PBEsol ΔSCF on r²SCAN+rVV10 geometries gives an F atom (bonded to Nb; accepting an H bond from O; one of 4 alike) of intact adsorbed NbF5 on hydroxylated α-cristobalite SiO₂(101) (single silanols, 4.9 OH/nm²) (coverage 0.61 per nm²) (remark: not checked against measurements) a F 1s XPS peak shift on the binding-energy scale (zero at F bonded to Nb in gas-phase NbF₅, with its heavy neighbor 1.87 Å away) of -1.01 eV.

r²SCAN ΔSCF predicts that the F-Ge pair (Fᵢ–Ge_Zr) in monoclinic ZrO₂ [P2₁/c] (charge -3, atom: F with 3 Zr at 2.20 to 2.65 Å and 6 O at 2.32 to 2.75 Å, part of the defect) (remark: such values missed their lab check, which had only other elements) has a F 1s core-level binding energy shift relative to substitutional F on the O site in charge state +1 of -2.51 eV, an initial-state component of the F 1s XPS chemical shift, referenced to fluorine substituting for oxygen in the +1 charge state of -2.30 eV and a core-hole screening contribution to the F 1s binding-energy shift with respect to substitutional F_O with charge +1 of -0.21 eV.

RPBE ΔSCF on r²SCAN+rVV10 geometries gives an F atom (bonded to C; one of 3 alike) of intact adsorbed CF3COOH on bare CoSi2(111), ending in a Si-Co-Si trilayer (coverage 0.91 per nm²) (remark: not checked against measurements; at best metastable, as a reacted form is lower) a ΔBE(F 1s) vs. F bonded to C in CF₃COOH(g) (adsorbate-free surface work function Φ added) of -1.51 eV.

PBEsol ΔSCF on r²SCAN+rVV10 geometries predicts that an F atom (bonded to Ti; one of 2 alike) of intact adsorbed TiF4 on β-Si3N4(0001) with 6.0 NH2 and 6.0 NH per nm² (coverage 0.67 per nm²) (remark: not checked against measurements) has a F 1s core-electron binding energy shift (ΔCEBE) relative to F bound to Ti in an isolated TiF₄ molecule of -4.08 eV.